Calculated properties

[HSE06+rVV10 on r2SCAN+rVV10 geometries] one Sb atom on free-standing monolayer 1H-WSe2 with one Se vacancy in the upper face (remark: not checked against measurements): through-sheet diffusion barrier from above, starting at the landing site = 6.46 eV, Ea for penetration of the sheet from below, from the landing site = 3.01 eV
[PBE0-D3(BJ)/SMD//B3LYP-D4] cleavage of the Ge–Sn bond by HF in water for the Ge(OH)3-SnH3 cluster model of GeSn, 3 further explicit waters, etchant at 1 mol/L, associative path (remark: this method missed its lab check): free energy of the pre-reaction complex with respect to the isolated reactants at 25 °C = 17.1 kJ/mol, Gibbs free energy of the first transition state (Ge-F bond formation) relative to the separated reactants at 25 °C = 58.0 kJ/mol, relative Gibbs energy of intermediate 1 (adduct, 25 °C, separated reactants = 0) = 48.8 kJ/mol, ΔG(IM2) relative to isolated reactants (bond cleaved, new group on central atom, T = 25 °C) = 116.3 kJ/mol, ΔG(TS3, H transfer) vs. separated reactants at 25 °C = 127.4 kJ/mol, G(product complex) − G(separated reactants) at 25 °C = 42.2 kJ/mol
[ωB97M-V//r2SCAN+rVV10] a-HfO2 with an areal fluorine density of 6.7×10¹⁴ cm⁻², reaction HfCl3* + F* → Hf vacancy + HfFCl3(g) at a top Hf atom (originally bonded to 5 F and 1 O), 1.19 nm² cell (remark: not checked against measurements; a state may be metastable; one patch of a glass that a learned potential made; the surface is metastable, as it has a lower form): energy cost of releasing the etch product from the surface into the gas phase = 4.43 eV
[scalar-relativistic Hartree-Fock] an isolated pair of neutral Sr and Ru atoms, lowest electronic state found, head-on collision, by centre-of-mass energy (remark: not checked against measurements): closest-approach distance at 3000 eV = 0.470 Å
[ωB97M-V//ωB97X-D3(BJ)] bimolecular gas-phase abstraction step CH3 + HfI4 → CH3I + HfI3: transmission coefficient κ (Eckart tunneling, highest TS, 100 °C) = 1, transmission coefficient κ (Eckart tunneling, highest TS, 200 °C) = 1, transmission coefficient κ (Eckart tunneling, highest TS, 300 °C) = 1, transmission coefficient κ (Eckart tunneling, highest TS, 400 °C) = 1
[r2SCAN+rVV10] Ru(0001), with a quarter layer of O in hcp hollows (2×2), F atom (bonded to Si, and to Ru of the surface) of intact adsorbed SiMe3F, coverage 0.99 per nm²: bond distance R(F–Si) = 1.65 Å, d(F–Ru_surf) = 2.27 Å, Δz above the uppermost heavy atom of the adsorbate-free surface = 1.1 Å
[ωB97M-V//r2SCAN+rVV10] hydroxylated m-ZrO2(-111) slab carrying 4.5 bridging OH per nm², reaction Ru(chd)(CO)3 → Ru(chd)(CO)2* + CO (Ru(chd)(CO)3 = tricarbonyl(1,3-cyclohexadiene)ruthenium), 1.33 nm² cell (remark: r2SCAN+rVV10 missed its lab check on barriers): barrier height measured from the adsorbed state = 1.48 eV, energy of the transition state with respect to the separated reactants = 0.57 eV
[r2SCAN+rVV10] one Cu atom on free-standing monolayer 1H-MoTe2 with one Mo vacancy (remark: this method missed its lab check): binding energy at the most stable site, relative to the free atom (positive = bound) = 4.69 eV, E_f at the lowest-energy site (μ_Cu = bulk Cu) = -0.56 eV, relative energy of the deepest site (zero: adatom on pristine sheet) = -2.94 eV